According to LAK on r2SCAN geometries, an O atom (bonded to 1 In, 2 Ga and 1 Zn; 3.65 Å from the defect) at an O vacancy holding one H (charge -1; as H on metal; the missing O was bonded to 1 In, 1 Ga and 2 Zn; nearest metals Ga at 1.7 Å, Zn at 2.0 Å, Zn at 2.4 Å, In at 3.1 Å and Ga at 3.2 Å) in amorphous InGaZnO4 (remark: such values missed their lab check; a learned potential made the glass; it may ionize in a larger cell; metals trap two of the electrons, and in HSE06 such forms are almost never as stable as charge +1) has a ¹⁷O quadrupolar coupling constant C_Q of -2.49 MHz.